formula & case & theory & remark & result \\
\hline
amorphous MoO3 with 4.1 OH per nm² (a model of molybdenum's native oxide) & reaction MoCl5 → MoCl4* + Cl* at a full inhibitor layer of (dimethylamino)trimethylsilane (bound by SiMe3(NMe2) + H* → SiC3H9* + C2H7N; 2.7 per nm²), less one molecule per cell,, 1.46 nm² cell, gas at 10 Pa & transition-state theory on optB88-vdW//r2SCAN+rVV10 & not checked against measurements; a structure isn't fully relaxed; a surface atom is drawn up, over an unknown barrier; from a constrained structure, not a true saddle; one patch of a glass that a learned potential made; with estimated vibrations & log10 of the rate constant of the reaction from the adsorbed state in s⁻¹ (400 °C) 3.3 \\
amorphous HfO2 with 6.7 OH per nm², carrying the product of O-H* + Ru(cymene)(chd) → O-Ru(cymene)(chd·H)* & reaction Ru(cymene)(chd·H)* + H2 → RuH(cymene)(chd·H)* + H* (with that H on an atom that held the fragment), 1.19 nm² cell, gas at 10 Pa & transition-state theory on ωB97M-V//r2SCAN+rVV10 & not checked against measurements; a lower path may exist; one patch of a glass that a learned potential made; with estimated vibrations & log10 of the rate constant of the reaction from the adsorbed state in s⁻¹ (250 °C) -5.3 \\
bare Ru(0001) & reaction Ta(NtBu)(NMe2)3 → Ta(NtBu)(NMe2)2* + NMe2* (Ta(NtBu)(NMe2)3 = (tert-butylimido)tris(dimethylamido)tantalum) at a full inhibitor layer of (dimethylamino)trimethylsilane (bound by SiMe3(NMe2) → SiC5H14N* + ½ H2; 1.9 per nm²), 1.57 nm² cell, gas at 10 Pa & transition-state theory on rev-vdW-DF2//r2SCAN+rVV10 & not checked against measurements; from a constrained structure, not a true saddle; the inhibitors move aside, over an unknown barrier; with estimated vibrations & log10 of the rate constant of the reaction from the adsorbed state in s⁻¹ (250 °C) -13.1 \\
clean W(110) & reaction [C8H20NSi]* + Hf(NMe2)4 → NMe2* + [C8H20NSi]Hf(NMe2)3* (Hf(NMe2)4 = tetrakis(dimethylamido)hafnium) at a full inhibitor layer of (tert-butyl)(dimethylamino)dimethylsilane (bound by SiMe2(tBu)(NMe2) → SiC8H20N* + ½ H2; 2.0 per nm²), 1.48 nm² cell, gas at 10 Pa & transition-state theory on rev-vdW-DF2//r2SCAN+rVV10 & not checked against measurements; from a constrained structure, not a true saddle; with estimated vibrations & log10 of the rate constant of the reaction from the adsorbed state in s⁻¹ (250 °C) -31.0 \\
a-Al2O3 (7.2 OH/nm²) & reaction O-H* + MoO2Cl2 → O-MoO2Cl* + HCl at a full inhibitor layer of pinacolborane (bound by HBpin + H* → BC6H12O2* + H2; 2.7 per nm²), 1.11 nm² cell, gas at 10 Pa & transition-state theory on rev-vdW-DF2//r2SCAN+rVV10 & not checked against measurements; from a constrained structure, not a true saddle; one patch of a glass that a learned potential made; the slab has a lower form; with estimated vibrations & log10 of the rate constant of the reaction from the adsorbed state in s⁻¹ (400 °C) 3.8 \\
clean Cu(111) & reaction [C6H6N]* + AlCl3 → Cl* + [C6H6N]AlCl2 at a full inhibitor layer of aniline (bound by aniline → C6H6N* + ½ H2; 5.4 per nm²), 1.48 nm² cell, gas at 10 Pa & transition-state theory on rev-vdW-DF2//r2SCAN+rVV10 & not checked against measurements; a lower path may exist; a surface atom is drawn up, over an unknown barrier; an inhibitor lifts off the surface, over an unknown barrier; from a constrained structure, not a true saddle; includes a rearrangement of the surface; with estimated vibrations & log10 of the rate constant of the reaction from the adsorbed state in s⁻¹ (250 °C) -11.5 \\
a-SiO2 (4.1 OH/nm²) & reaction O-[C3H9Si]* + Cu(hfac)2 → O-Cu(hfac)* + [C3H9Si]hfac (Cu(hfac)2 = bis(hexafluoroacetylacetonato)copper) at a full inhibitor layer of (dimethylamino)trimethylsilane (bound by SiMe3(NMe2) + H* → SiC3H9* + C2H7N; 2.8 per nm²), less one molecule per cell,, 1.45 nm² cell, gas at 10 Pa & transition-state theory on rev-vdW-DF2//r2SCAN+rVV10 & not checked against measurements; from a constrained structure, not a true saddle; one patch of a glass that a learned potential made; the slab has a lower form; with estimated vibrations & log10 of the rate constant of the reaction from the adsorbed state in s⁻¹ (250 °C) -10.0 \\
amorphous WO3 with 4.1 OH per nm² (a model of tungsten's native oxide) & reaction O-[C6H11]* + Ru(EtCp)2 → O-Ru(EtCp)* + [C6H11]EtCp (Ru(EtCp)2 = bis(ethylcyclopentadienyl)ruthenium) at a full inhibitor layer of 3-hexyne (bound by hexyne + H* → C6H11*; 2.7 per nm²), less one molecule per cell,, 1.46 nm² cell, gas at 10 Pa & transition-state theory on optB88-vdW//r2SCAN+rVV10 & not checked against measurements; from a constrained structure, not a true saddle; one patch of a glass that a learned potential made; with estimated vibrations & log10 of the rate constant of the reaction from the adsorbed state in s⁻¹ (250 °C) -36.3 \\
a-InGaZnO4 (6.9 OH/nm²) & reaction [C6H6N]* + Ru(tmm)(CO)3 → [C6H6N]Ru(tmm)(CO)2* + CO (Ru(tmm)(CO)3 = tricarbonyl(trimethylenemethane)ruthenium) at a full inhibitor layer of aniline (bound by aniline + OH* → C6H6N* + H2O; 4.3 per nm²), 1.16 nm² cell, gas at 10 Pa & transition-state theory on optB88-vdW//r2SCAN+rVV10 & not checked against measurements; from a constrained structure, not a true saddle; one patch of a glass that a learned potential made; the slab has a lower form; with estimated vibrations & log10 of the rate constant of the reaction from the adsorbed state in s⁻¹ (250 °C) -24.4 \\
clean Pt(111) & reaction Ru(tmm)(CO)3 → Ru(tmm)(CO)2* + CO* (Ru(tmm)(CO)3 = tricarbonyl(trimethylenemethane)ruthenium) at a full inhibitor layer of butylphosphonic acid (bound by BuPO3H2 → PC4H10O3* + ½ H2; 4.8 per nm²), 1.67 nm² cell, gas at 10 Pa & transition-state theory on optB88-vdW//r2SCAN+rVV10 & not checked against measurements; from a constrained structure, not a true saddle; the inhibitors move aside, over an unknown barrier; with estimated vibrations & log10 of the rate constant of the reaction from the adsorbed state in s⁻¹ (250 °C) -21.2 \\
clean TiN(100) surface & reaction Mo(CO)6 → Mo(CO)5* + CO* at a full inhibitor layer of butanal (bound by butanal → C4H7O* + ½ H2; 5.6 per nm²), less one molecule per cell,, 1.78 nm² cell, gas at 10 Pa & transition-state theory on rev-vdW-DF2//r2SCAN+rVV10 & not checked against measurements; other bonds change too; the inhibitors move aside, over an unknown barrier; with estimated vibrations & log10 of the rate constant of the reaction from the adsorbed state in s⁻¹ (250 °C) -6.9 \\
Si0.5Ge0.5(100)-(2×1):Cl (1 Cl per dimer atom) & reaction Cl* + Si3H8 → SiH3* + SiH2(SiH3)Cl, 1.22 nm² cell, gas at 10 Pa & transition-state theory on HSE06-D3(BJ)//r2SCAN+rVV10 & r2SCAN+rVV10 missed its lab check on sticking probabilities; a lower path may exist; one random arrangement of the alloy; with estimated vibrations & log10 of the rate constant of the reaction from the adsorbed state in s⁻¹ (250 °C) -6.8 \\
amorphous Ta2O5 surface with 4.7 OH per nm², after dissociative adsorption Ru(chd)(CO)3 → Ru(chd)(CO)2* + CO & reaction Ru(chd)(CO)2* + H2 → Ru(chd)(CO)(H2)* + CO, 1.27 nm² cell, gas at 10 Pa & transition-state theory on HSE06-D3(BJ)//r2SCAN+rVV10 & not checked against measurements; one patch of a glass that a learned potential made; the ligand could probably leave far faster unaided; the precursor's own reaction is doubtful; the slab has a lower form; with estimated vibrations & log10 of the rate constant of the reaction from the adsorbed state in s⁻¹ (250 °C) -4.6 \\
Mo(110) surface covered by half a monolayer of oxygen on triply coordinated sites in a (2×1) pattern & reaction Ru(EtCp)2 → C14H17Ru* + H* (by C-H scission, with the H going to the surface's O; Ru(EtCp)2 = bis(ethylcyclopentadienyl)ruthenium), 1.12 nm² cell, gas at 10 Pa & transition-state theory on rev-vdW-DF2//r2SCAN+rVV10 & this method missed its lab check on sticking probabilities; crowded by its periodic images; with estimated vibrations & log10 of the rate constant of the reaction from the adsorbed state in s⁻¹ (250 °C) 8.7 \\
clean Co(0001) & reaction [C4H7O]* + Hf(NMe2)4 → NMe2* + [C4H7O]Hf(NMe2)3* (Hf(NMe2)4 = tetrakis(dimethylamido)hafnium) at a full inhibitor layer of butanal (bound by butanal → C4H7O* + ½ H2; 6.1 per nm²), less one molecule per cell,, 1.47 nm² cell, gas at 10 Pa & transition-state theory on optB88-vdW//r2SCAN+rVV10 & not checked against measurements; from a constrained structure, not a true saddle; the reference layer relaxed to a lower form; with estimated vibrations & log10 of the rate constant of the reaction from the adsorbed state in s⁻¹ (250 °C) -27.1 \\
bare C54-phase TiSi2(001) & reaction Hf(NMe2)4 → C8H23HfN4* + H* (by C-H scission; Hf(NMe2)4 = tetrakis(dimethylamido)hafnium) at a full inhibitor layer of butylphosphonic acid (bound by BuPO3H2 → PC4H10O3* + H*; 3.8 per nm²), less one molecule per cell,, 1.57 nm² cell, gas at 10 Pa & transition-state theory on optB88-vdW//r2SCAN+rVV10 & not checked against measurements; the slab has a lower form; with estimated vibrations & log10 of the rate constant of the reaction from the adsorbed state in s⁻¹ (250 °C) -1.1 \\
hydroxylated monoclinic ZrO2(-111), with 4.5 bridging OH per nm², carrying the product of O-H* + Ru(cymene)(chd) → O-Ru(cymene)(chd·H)* & reaction Ru(cymene)(chd·H)* + H2 → Ru(chd·H)(H2)* + cymene (with the co-reactant's H-H bond parted), 1.33 nm² cell, gas at 10 Pa & transition-state theory on HSE06-D3(BJ)//r2SCAN+rVV10 & not checked against measurements; a higher saddle may lie on the way; a lower path may exist; the saddle covers only part of the step & log10 of the rate constant of the reaction from the adsorbed state in s⁻¹ (250 °C) 5.9 \\
disordered RuO2 adlayer on Ru(0001) with surface OH coverage of 3.8 per nm² (model of native RuOx on Ru) & reaction Ru(chd)(CO)3 → Ru(CO)3* + chd* (Ru(chd)(CO)3 = tricarbonyl(1,3-cyclohexadiene)ruthenium), 1.57 nm² cell, gas at 10 Pa & transition-state theory on optB88-vdW//r2SCAN+rVV10 & r2SCAN+rVV10 missed its lab check on sticking probabilities; a lower, reacted state exists; its electronic state is in doubt; one patch of a glass that a learned potential made; the saddle may be that of another motion; with estimated vibrations & log10 of the rate constant of the reaction from the adsorbed state in s⁻¹ (250 °C) -2.9 \\
H-terminated Ge(100)-(2×1), one H per surface dimer atom & reaction MoCl5 → MoCl4* + Cl*, 1.28 nm² cell, gas at 10 Pa & transition-state theory on optB88-vdW//r2SCAN+rVV10 & r2SCAN+rVV10 missed its lab check on sticking probabilities; a lower path may exist; an electron probably moves on adsorption; with estimated vibrations & log10 of the rate constant of the reaction from the adsorbed state in s⁻¹ (250 °C) 2.7 \\
a-Si3N4 slab terminated by NH2 (4.3 nm⁻²) and NH (4.3 nm⁻²) & reaction [C9H21NO3Si]H* + Hf(NMe2)4 → [C9H21NO3Si]Hf(NMe2)3* + HNMe2 (Hf(NMe2)4 = tetrakis(dimethylamido)hafnium) at a full inhibitor layer of (3-aminopropyl)triethoxysilane (bound by APTES → SiC9H22NO3* + H*; 1.7 per nm²), less one molecule per cell,, 1.16 nm² cell, gas at 10 Pa & transition-state theory on ωB97M-V//r2SCAN+rVV10 & not checked against measurements; its edge-sharing tetrahedra may be unusually reactive; one patch of a glass that a learned potential made; the slab has a lower form; with estimated vibrations & log10 of the rate constant of the reaction from the adsorbed state in s⁻¹ (250 °C) -4.1 \\
NiSi(010) (bare, space group Pnma, shortest axis b) & reaction MoO2Cl2 → MoO2Cl* + Cl* at a full inhibitor layer of butanethiol (bound by BuSH → C4H9S* + H*; 4.4 per nm²), less one molecule per cell,, 1.13 nm² cell, gas at 10 Pa & transition-state theory on optB88-vdW//r2SCAN+rVV10 & not checked against measurements; from a constrained structure, not a true saddle; the reference layer relaxed to a lower form; the slab has a lower form; the top may be a constrained point on the way into the layer; with estimated vibrations & log10 of the rate constant of the reaction from the adsorbed state in s⁻¹ (400 °C) 10.1 \\
Si(100)-(2×1), with one OH and one H on each dimer, and every OH on the same side of the row & reaction Si-H* + RuCp2 → Si-Ru(C5H5)* + CpH (with further changes of bonds; RuCp2 = bis(cyclopentadienyl)ruthenium), 1.18 nm² cell, gas at 10 Pa & transition-state theory on optB88-vdW//r2SCAN+rVV10 & r2SCAN+rVV10 missed its lab check on sticking probabilities & log10 of the rate constant of the reaction from the adsorbed state in s⁻¹ (250 °C) -7.7 \\
hydroxylated hexagonal La2O3(0001), with 10.0 OH per nm² & reaction O-H* + MoF6 → O-MoF5* + HF (with that O pulled off the surface in the product's settled form), 1.20 nm² cell, gas at 10 Pa & transition-state theory on rev-vdW-DF2//r2SCAN+rVV10 & this method missed its lab check on sticking probabilities; a higher saddle may lie on the way; an unconfirmed saddle; an upper limit; includes a surface proton's move; the slab has a lower form; the surface has many forms, and lower ones may exist & log10 of the rate constant of the reaction from the adsorbed state in s⁻¹ (250 °C) -4.5 \\